Computed values

otherwise H-terminated Ge(001)-(2×1), reaction Si2H5* + H* → SiH2* + SiH4(g) (elimination from an adsorbed fragment; the group's SiH3 leaves with the other site's H, and its Si atom bonds to that site) at the two atoms of one dimer (Ge-Si2H5 and Ge-H), in-plane supercell area 2.56 nm² by r2SCAN+rVV10 => length of the new Si-Ge bond in the product 2.36 Å